Calculated properties

[r²SCAN] Mg8Ag6AlGa (I4/mmm): computed Eg = 0.00 eV
[vdW-DF3-opt2] C₅H₁₄ClN₃ (P2₁/c), at 8 gigapascals (remark: doubtful: the cell isn't fully relaxed): computed Eg = 4.12 eV